Simulation summary

Calculations on (Mg, Ge)-codoped w-GaN with Mg on 4.17% and Ge on 4.17% of cation sites (stress-free, one Ga$_{44}$Mg$_2$Ge$_2$N$_{48}$ SQS, homogeneous ferroelectric reversal along the path through the layered-hexagonal nonpolar reference) with r2SCAN+rVV10 (remark: not checked against measurements) yield a transition-state energy for polarization switching, relative to the initial polar state of 469.0 meV per formula unit, an energy of the polarization-reversed state with respect to the starting state, for a fixed dopant arrangement of 0.5 meV per formula unit and a spontaneous polarization P$_s$ (half the switched charge along c) of 133.7 μC cm⁻².